Simulation summary

HgMgS₂ [No. 160]; r²SCAN; electron Frohlich coupling 0.759; electron polaron binding 22 meV; electron polaron mass 0.17 m_e; hole Frohlich coupling 1.73; hole polaron binding 52 meV; hole polaron mass 1.2 m_e
FrGeCl₃ [No. 160]; r²SCAN+rVV10; isochoric specific heat at 298 K 0.299 J/(g K)